First-principles data

compound	symmetry	theory	calculated energy band gap [eV]
F₆MoPd₂Tl	Fm-3m, cubic	r2SCAN+U	0.96
Li₄O₄Pb	Cmcm, orthorhombic	HSE06 hybrid DFT	3.14